Calculated properties

Task: estimate the DFT-r2SCAN result for Ca2RuO5 (space group Pna21, #33).
Answer: net magnetic moment μ 0.00 Bohr magnetons per atom

Q: What does DFT-r2SCAN give for YSc2Ge (space group I4/mcm, #140)?
A: The net magnetic moment μ is 0.66 Bohr magnetons per atom.

Task: estimate the r2SCAN+rVV10 result for RhNbF8 (space group P2221, #17).
Answer: net magnetic moment μ 0.00 Bohr magnetons per atom

Task: estimate the DFT-r2SCAN result for ThFe2 (space group P63/mmc, #194) (remark: the magnetic order is undecided).
Answer: net magnetic moment μ 1.46 Bohr magnetons per atom